DFT results

At the DFT-HSE06 level, a Mo-for-Ru substitution in B2 VRu (substituted fraction x = 1/16) shows an electronic density of states near the Fermi level (within about 0.4 eV) of 0.730 states/eV per atom.
According to DFT-HSE06, a P-for-S substitution (next to 2 Nb and 1 W) in a sheet of NbWS2Te2 (substituted fraction x = 1/12) (remark: doubtful: the cells may differ in a second way, such as a distortion that only some of them made, so their differences needn't come from the stated change) has an electronic density of states near the Fermi level (within about 0.4 eV) of 0.270 states/eV per atom.
According to HISS, ScZrSe3 (P-6c2) has an electronic density of states near the Fermi level (within about 0.4 eV) of 0.213 states/eV per atom.
According to DFT-PBEsol, a neutral Co vacancy defect in Y3CoNi2 (P4/mmm, #123) (24-atom simulation cell) has an electronic density of states near the Fermi level (within about 0.4 eV) of 0.697 states/eV per atom.
At the AM05 level, V2In (I4/mmm) shows an electronic density of states near the Fermi level (within about 0.4 eV) of 0.906 states/eV per atom.
At the DFT-PBEsol level, Ru3CoRh2Al6 (Cmmm, #65) (remark: doubtful: it relaxed to a cell whose proportions differ from the given one's by over 8%) shows an electronic density of states near the Fermi level (within about 0.4 eV) of 0.504 states/eV per atom.
According to optB88-vdW, neutral H at an interstitial site in Ti3CuZn2 (P4/mmm, #123) (24-atom simulation cell) has an electronic density of states near the Fermi level (within about 0.4 eV) of 1.067 states/eV per atom.
At the optPBE-vdW level, a neutral Zn vacancy defect (6-fold site) in LaTi2Zn9 (C2/m, #12) (36-atom simulation cell) shows an electronic density of states near the Fermi level (within about 0.4 eV) of 0.608 states/eV per atom, a spin polarisation in the vicinity of the Fermi level of -8.82 %, a total magnetic moment per cell of 7.57 μB and a max. atomic spin moment m_s of 0.865 μB.
At the DFT-r2SCAN level, Ru2RhCoAl4 (R-3m, #166) shows an electronic density of states near the Fermi level (within about 0.4 eV) of 0.402 states/eV per atom.
At the DFT-r2SCAN level, Tl substituting for In in MgRh3In2 (P4/mmm) (1 in 8) shows an electronic density of states near the Fermi level (within about 0.4 eV) of 0.275 states/eV per atom.
According to DFT-HSE06, a neutral Ru antisite on the Co site in SrRuCoAs2 (I-4m2, #119) (25-atom simulation cell) has an electronic density of states near the Fermi level (within about 0.4 eV) of 0.276 states/eV per atom.
According to SG4, a neutral Rh vacancy defect (12-fold site) in Rh3Ge2 (P-3m1, #164) (30-atom simulation cell) (remark: doubtful) has an electronic density of states near the Fermi level (within about 0.4 eV) of 0.331 states/eV per atom.
According to DFT (LDA), a neutral S vacancy defect (site 1 of 3) in Ag3TeS3 (P2_1/m, #11) (28-atom simulation cell) has an electronic density of states near the Fermi level (within about 0.4 eV) of 0.315 states/eV per atom.
According to DFT-r2SCAN, a neutral Ba vacancy defect (8-fold site) in Ba4Mg5La (P4/mmm, #123) (40-atom simulation cell) has an electronic density of states near the Fermi level (within about 0.4 eV) of 0.995 states/eV per atom.
According to GAM, an Ag-for-Mg substitution (site 2 of 5) in Mg14InSn (P4/mmm, #123) (substituted fraction x = 1/28) has an electronic density of states near the Fermi level (within about 0.4 eV) of 0.391 states/eV per atom.
At the DFT-r2SCAN level, TiMoSn (I4/mmm) shows an electronic density of states near the Fermi level (within about 0.4 eV) of 0.753 states/eV per atom.